[rev-vdW-DF2] the reaction Ru(dmbd)(CO)2* → Ru(dmbd)(CO)* + CO* on Ru(10-11), dmbd: 2,3-dimethylbutadiene (remark: this method puts whole depositions too far uphill): energy change of the surface reaction, each species adsorbed on its own = -0.43 eV